SnGdO [P4/nmm, no. 129] / r2SCAN meta-GGA / elastic modulus C13 53.46 GPa / elastic modulus C33 112.6 GPa / elastic modulus C44 21.53 GPa / largest local spin magnetic moment μ_spin 6.918 Bohr magnetons / VRH Poisson's ratio 0.322 / longitudinal wave velocity of the polycrystalline aggregate 3.868 km s⁻¹